First-principles data

With r2SCAN+D3(BJ), we obtain for a 2D form of PtOF₂ [Pca2₁, No. 29] (1-layer) an ionization energy of 9.30 eV.

With r2SCAN, we obtain for NaMnSi₂O₆ clinopyroxene a shortest distance between two atoms of 1.605 Å.